Crystal  Case  Method  Remark  Specific resistance added to the clean boundary's [fΩ m²]  Specific resistance [fΩ m²]  Mean electron reflection probability [%]  Landauer conductance per area [×10¹⁵ S/m²]
Al at the (10-12)[1-210] symmetric tilt grain boundary in hcp Ru  substituting for Ru, 5.84 solute atoms per nm²  LAK + Landauer transport  the same calculation in r2SCAN missed its lab check on pure metals' clean boundaries; may not be converged  0.173  0.723  55.8  0.7719
Ru solute at the fcc Cu Σ3 (112)[1-10] STGB  substitutional (Cu replaced), solute loading 1.6 atoms per nm²  PBEsol + Landauer transport  the same calculation in r2SCAN missed its lab check on pure metals' clean boundaries; may not be converged  0.211  0.315  26.2  0.8321
P at the (114)[1-10] Σ9 STGB of bcc Mo  substitutional (Mo replaced), solute loading 2.37 atoms per nm²  LAK + Landauer transport  the same calculation in r2SCAN missed its lab check on pure metals' clean boundaries; the functionals differ widely on the added resistance; may not be converged  -0.064  0.895  51.4  0.5749